Calculated properties

Q: What does r2SCAN-D4//ωB97X-D3(BJ) give for the gas-phase dissociation RhCp(CNMe) → RhCp + CNMe (CNMe: methyl isocyanide) (remark: not checked against measurements; a ground state's spin is unsure)?
A: The BDE at 0 K is 2.27 eV.

Task: estimate the PBE0-D3(BJ)//ωB97X-D3(BJ) result for the gas-phase atomization of SnCl to Sn + Cl (remark: not checked against measurements; an atom's spin-orbit lowering may be too small).
Answer: BDE at 0 K 3.89 eV

Q: What does r2SCAN-D4//ωB97X-D3(BJ) give for the gas-phase dissociation SiH3Ph → SiH3 + Ph (remark: not checked against measurements)?
A: The BDE at 0 K is 3.80 eV.

Task: estimate the PBE0-D3(BJ)//ωB97X-D3(BJ) result for the gas-phase dissociation MgCl(SMe) → Mg(SMe) + Cl (remark: not checked against measurements).
Answer: BDE at 0 K 4.63 eV

Task: estimate the r2SCAN-D4//ωB97X-D3(BJ) result for the splitting of a free MgBr₂ molecule into neutral MgBr and Br fragments (remark: not checked against measurements).
Answer: BDE at 0 K 4.08 eV

Q: What does r2SCAN-D4//ωB97X-D3(BJ) give for the gas-phase dissociation POI → PI + O (remark: not checked against measurements)?
A: The BDE at 0 K is 6.22 eV.

Q: What does ωB97M-V//ωB97X-D3(BJ) give for the Ni + C₂H₄ dissociation channel of the isolated Ni(C₂H₄) molecule (remark: not checked against measurements; unsure, as CCSD(T) disagrees)?
A: The BDE at 0 K is 1.06 eV.

Task: estimate the ωB97M-V//ωB97X-D3(BJ) result for the gas-phase dissociation CH2tBu → tBu + CH2 (parent molecule: neopentyl radical) (remark: not checked against measurements).
Answer: BDE at 0 K 4.02 eV

Task: estimate the B2GP-PLYP-D3(BJ)//ωB97X-D3(BJ) result for the splitting of a free ScO(OH) molecule into neutral Sc(OH) and O fragments (remark: not checked against measurements).
Answer: BDE at 0 K 6.71 eV

Q: What does r2SCAN-D4//ωB97X-D3(BJ) give for the gas-phase dissociation RhCp(SMe2) → RhCp + Me2S (remark: not checked against measurements; a ground state's spin is unsure)?
A: The BDE at 0 K is 1.56 eV.

Task: estimate the B2GP-PLYP-D3(BJ)//ωB97X-D3(BJ) result for the splitting of a free InOBr molecule into neutral InBr and O fragments (remark: not checked against measurements).
Answer: BDE at 0 K 2.24 eV

Q: What does ωB97M-V//ωB97X-D3(BJ) give for the gas-phase dissociation SiH2(OH) → SiH(OH) + H (remark: not checked against measurements)?
A: The BDE at 0 K is 2.23 eV.

Q: What does ωB97M-V//ωB97X-D3(BJ) give for the gas-phase dissociation n-C4F9 → CF3CF2CF2CF + F (parent molecule: nonafluorobutyl radical) (remark: not checked against measurements)?
A: The BDE at 0 K is 4.69 eV.

Task: estimate the B2GP-PLYP-D3(BJ)//ωB97X-D3(BJ) result for the gas-phase dissociation PdCp(NH2) → PdCp + NH2 (remark: not checked against measurements; a structure keeps a stray imaginary mode).
Answer: BDE at 0 K 2.45 eV

Q: What does CCSD(T)//ωB97X-D3(BJ) give for the splitting of a free PdF₂ molecule into neutral PdF and F fragments (remark: not checked against measurements; a ground state's spin is unsure)?
A: The BDE at 0 K is 3.05 eV.

Task: estimate the CCSD(T)//ωB97X-D3(BJ) result for the gas-phase dissociation TaEtCl2 → TaEtCl + Cl (remark: not checked against measurements; a ground state's spin is unsure; spin-contaminated).
Answer: BDE at 0 K 4.69 eV

Task: estimate the B2GP-PLYP-D3(BJ)//ωB97X-D3(BJ) result for the gas-phase dissociation GeMeI2 → GeI2 + CH3 (remark: not checked against measurements).
Answer: BDE at 0 K 1.39 eV

Task: estimate the r2SCAN-D4//ωB97X-D3(BJ) result for the dissociation of gaseous Mo(OH)₂ into Mo(OH) and OH (remark: not checked against measurements).
Answer: BDE at 0 K 4.19 eV

Q: What does CCSD(T)//ωB97X-D3(BJ) give for the gas-phase dissociation AsHMe → AsH + CH3 (remark: not checked against measurements)?
A: The BDE at 0 K is 2.43 eV.

Task: estimate the B2GP-PLYP-D3(BJ)//ωB97X-D3(BJ) result for the gas-phase dissociation P(iPr)Cl2 → P(iPr)Cl + Cl (remark: not checked against measurements).
Answer: BDE at 0 K 3.39 eV

Q: What does B2GP-PLYP-D3(BJ)//ωB97X-D3(BJ) give for the splitting of a free TaH₂F₃ molecule into neutral TaH₂F₂ and F fragments (remark: not checked against measurements)?
A: The BDE at 0 K is 5.80 eV.

Q: What does B2GP-PLYP-D3(BJ)//ωB97X-D3(BJ) give for the gas-phase atomization of LiI to Li + I (remark: not checked against measurements)?
A: The BDE at 0 K is 3.45 eV.

Q: What does PBE0-D3(BJ)//ωB97X-D3(BJ) give for the gas-phase dissociation HfPh(OMe)3 → HfPh(OMe)2 + OCH3 (remark: not checked against measurements)?
A: The BDE at 0 K is 5.14 eV.

Q: What does r2SCAN-D4//ωB97X-D3(BJ) give for the gas-phase dissociation Ru(allyl)2(CO)2 → Ru(allyl)2(CO) + CO (remark: not checked against measurements)?
A: The BDE at 0 K is 1.70 eV.

Q: What does CCSD(T)//ωB97X-D3(BJ) give for the splitting of a free GeF(OH) molecule into neutral Ge(OH) and F fragments (remark: not checked against measurements)?
A: The BDE at 0 K is 5.68 eV.

Q: What does B2GP-PLYP-D3(BJ)//ωB97X-D3(BJ) give for the gas-phase dissociation NbO2Br → NbO2 + Br (remark: not checked against measurements)?
A: The BDE at 0 K is 4.10 eV.

Task: estimate the B2GP-PLYP-D3(BJ)//ωB97X-D3(BJ) result for the splitting of a free SiHClBrI molecule into neutral SiHBrI and Cl fragments (remark: not checked against measurements).
Answer: BDE at 0 K 4.46 eV

Q: What does PBE0-D3(BJ)//ωB97X-D3(BJ) give for the gas-phase dissociation SnH2(PMe3) → SnH2 + PMe3 (remark: not checked against measurements)?
A: The BDE at 0 K is 1.31 eV.

Q: What does ωB97M-V//ωB97X-D3(BJ) give for the gas-phase dissociation ZrCp(NMe2) → ZrCp + NMe2 (remark: not checked against measurements; a ground state's spin is unsure)?
A: The BDE at 0 K is 3.81 eV.

Q: What does B2GP-PLYP-D3(BJ)//ωB97X-D3(BJ) give for the gas-phase dissociation SnCl2(NHMe2) → SnCl(NHMe2) + Cl (remark: not checked against measurements)?
A: The BDE at 0 K is 4.15 eV.

Q: What does CCSD(T)//ωB97X-D3(BJ) give for the gas-phase dissociation PdOF → PdF + O (remark: not checked against measurements)?
A: The BDE at 0 K is 2.89 eV.

Task: estimate the r2SCAN-D4//ωB97X-D3(BJ) result for the gas-phase dissociation IrOBr2 → IrOBr + Br (remark: not checked against measurements; includes a large, rough spin-orbit shift).
Answer: BDE at 0 K 2.90 eV